Computed values

Zr2PdS4 in I4_1/amd, Se substituting for S, 1 in 16
functional: r2SCANh
computed energy gap between occupied and unoccupied states: 0.191 eV

CaLaCo4Ge4 in P4/mmm, (101) facet, 14.8 Å film
functional: PBEsol
density of states N(E) averaged over approximately E_F ± 0.2 eV: 0.628 states/eV per atom

Al2GeO5 in Cmcm, (001) facet, 14.2 Å film
functional: sX-LDA
computed bandgap energy: 5.22 eV

K2FeO6I in Fm-3m, neutral vacancy on the Fe sublattice, 40-atom cell, from the pure elements
functional: LDA
remark: not the ground state; doubtful: it includes the strain energy of another functional's geometry
ΔE_f: 6.04 eV

CaLa2Cu3 in P4/mmm, (110) facet, 10.0 Å film
functional: LDA
density of states N(E) averaged over approximately E_F ± 0.2 eV: 0.924 states/eV per atom

La3Cu in Pnma, (100) facet, 3.5 Å film
functional: BEEF-vdW
computed bandgap energy: 0.00 eV

MnHgSe2 in R-3m, (11-20) facet, 6.7 Å film
functional: PBEsol
magnetic moment per atom: 0.76 μB/atom

Lu2Hf4C3N3 in P2/m
functional: SevenNet-l3i5 (machine-learned potential)
average volume per atom: 12.7 Å^3/atom

MgCdIn4O8 in R3m, neutral Mg-on-In antisite defect (6-fold site), 28-atom cell
functional: mTASK
total spin magnetic moment of the cell: 1 μ_B
maximum local spin moment: 0.243 μ_B

ZrNi2Si3 in C2/m, Zn substituting for Si (5-fold site), 1 in 24
functional: PBEsol
density of states N(E) averaged over approximately E_F ± 0.4 eV: 0.400 states/eV per atom

V2Co2Zn in P4/mbm, neutral Zn vacancy, 30-atom cell, from the pure elements
functional: PET-OMat-S (machine-learned potential)
ΔE_f: 1.94 eV

Co3Ga4 in R-3m, (0001) facet, 12.8 Å film
functional: PBEsol
density of states N(E) averaged over approximately E_F ± 0.2 eV: 0.664 states/eV per atom

Cd5OS4 in I-4m2, (100) facet, 6.1 Å film
functional: r2SCAN+D3(BJ)
remark: doubtful: the cells may differ in a second way, such as a distortion that only some of them made, so their differences needn't come from the stated change
electron affinity χ: 4.35 eV

strontium gallate in Ama2, neutral vacancy on the O sublattice (site 1 of 3), 42-atom cell, from the pure elements
functional: MACE-MPA-0 (machine-learned potential)
ΔE_f: 4.23 eV

LiSeAsS in Cm, (010) facet, 13.2 Å film
functional: optB88-vdW
computed direct band gap: 0.714 eV

stannous sulfide in I4/m, (110) facet, 11.8 Å film
functional: LDA
remark: doubtful: it includes the strain energy of another functional's geometry
surface energy per unit area: 0.20 J m-2

alpha-cristobalite germanium(IV) oxide in P4_12_12, Nb substituting for Ge, 1 in 8
functional: vdW-DF3-opt1
energy of substitution: -1.66 eV

BaCu2Al in C2/m
functional: PBEsol
lattice parameter along the a axis: 7.447 Å
unit-cell parameter b: 4.302 Å
lattice parameter c: 6.066 Å
theoretical density: 5.457 g/cm^3
mean nearest-neighbor separation: 2.640 Å
Ba–neighbour distance averaged over the 14 closest atoms: 3.533 Å

TiRh2 in Pnma, (010) surface, 8.2 Å film
functional: HSE06
remark: doubtful: it includes the strain energy of another functional's geometry
surface energy per unit area: 2.39 J m-2

Co6Ge2Si in P-62m
functional: r2SCAN
theoretical density: 8.586 g/cm^3
mean nearest-neighbor separation: 2.365 Å
lattice parameter along the a axis: 6.592 Å
lattice parameter c: 2.708 Å
Co–neighbour distance averaged over the 12 closest atoms: 2.551 Å

potassium chromium disulfide in P-3m1, (11-20) facet, 5.4 Å film
functional: mBEEF
remark: doubtful: it includes the strain energy of another functional's geometry
surface energy per unit area: 0.74 J m-2

CsNaPo in P4/nmm, (100) facet, 13.4 Å film
functional: TASK
IP: 3.68 eV

Ni2In-type MnCoGe, Ga substituting for Ge, 1 in 12
functional: r2SCAN
lattice parameter along the a axis: 4.065 Å
lattice parameter c: 5.330 Å
mean distance between the dopant and its 11 nearest neighbours: 2.612 Å
ΔV/V (per-atom volumes): -0.042 %

Pb6SSe4Te in P1, neutral interstitial Pb, 36-atom cell, from the pure elements
functional: HSE06
remark: doubtful: it includes the strain energy of another functional's geometry
ΔE_f: 2.07 eV

YPt2B in P3212, Pd substituting for Pt, 1 in 18
functional: HSE06
computed energy gap between occupied and unoccupied states: 0.000 eV

Bi2Ge3O9 in P6_3/m, Ag substituting for Bi, 1 in 4
functional: WC
total spin magnetic moment of the cell: 1.999 μ_B
maximum local spin moment: 0.610 μ_B

CoPtAl2 in P2_1
functional: HSE06
formation energy: -0.89 eV/atom

TiRhPtZn in I-4m2, (100) facet, 6.0 Å film
functional: AM05
work function Φ: 4.23 eV

lead monosulfide in P2_1/m, (010) facet, 8.0 Å film
functional: PBEsol
surface energy per unit area: 0.23 J m-2

Ti2Mo2Ru in I4/mmm, (110) facet, 8.7 Å film
functional: r2SCAN
density of states N(E) averaged over approximately E_F ± 0.2 eV: 0.690 states/eV per atom

Ga4AlP4Sb in Cm
functional: SevenNet-l3i5 (machine-learned potential)
Debye temperature derived from elastic moduli: 348.3 K

Ca9Mg9Pd16Au2Si18 in C2/m, far pair
functional: HSE06
density of states N(E) averaged over approximately E_F ± 0.4 eV: 0.342 states/eV per atom